PBE run on trigonal NiAuSn2 [P-3m1, #164], (11-20) surface, t_film = 4.2 Å finished: mean NN distance = 2.588 Å, z_max − z_min of the slab's atomic positions = 2.901 Å, minimum interatomic distance = 2.556 Å
rSCAN run on orthorhombic Si7P [Amm2, #38], middle dopant–dopant configuration (remark: doubtful: it includes the strain energy of another functional's geometry) finished: pair association energy (negative favors association) = 0.082 eV
BLYP run on FeCoNi, (001) film, about 12 Å thick (on the ordered crystal's own axes) finished: net spin moment = 1.7 μ_B/atom
PBE run on hexagonal SnSiGe2 [P63mc, #186] (remark: doubtful) finished: N(E) within ~0.2 eV of E_F = 0.037 states/eV per atom